2H-aluminum nitride, Mo(Al), defect charge +3, conc. 1E20 cm-3, temp. 300 K, relaxation-time approx., w/o free-carrier scattering | HSE06 (partly with r2SCAN force constants) + T-matrix and Boltzmann transport (remark: the same calculation in r2SCAN missed its lab check on dopants that give free carriers; the defect's scattering is probably a little low; from a small supercell, whose images affect the defect strongly) | frequency up to which the spectral thermal conductivity integrates to 50% of κ_lat 2.8 THz | phonon mean free path at 50% cumulative thermal conductivity 620 nm
4H-silicon carbide, Ru(C), 4H, C(k) site, neutral charge state, defect concentration 1×10²⁰ cm⁻³, 300 K, RTA | r2SCAN + T-matrix and Boltzmann transport (remark: this method missed its lab check) | frequency up to which the spectral thermal conductivity integrates to 50% of κ_lat 4.7 THz | phonon mean free path at 50% cumulative thermal conductivity 260 nm